YScCoRuGa2 (Pmc21), (011) surface
functional: r²SCAN
r2SCAN molecular adsorption energy of N2: -1.61 eV